At the PBEsol level, Cs2SnI6 [Fm-3m] (+1.5% biaxial strain in the (001) plane, other dimensions held) (remark: without LO-TO splitting) shows a highest Γ-point phonon frequency of 157 1/cm.